- CH3C(C)CH3 adsorbed on Ru(10-11): rev-vdW-DF2 minimum bond length from adsorbed-species carbon to surface ruthenium 2.13 Å, longest carbon-carbon bond length in the adsorbate 1.51 Å